Simulation summary

| compound | system | theory | E$_{g}$ (r2SCAN+U+V) [eV] |
|---|---|---|---|
| rhombohedral double perovskite Sr$_{2}$CrOsO$_{6}$ | element: Cr | r2SCAN+U+V (U and V by linear response) | 2.50 |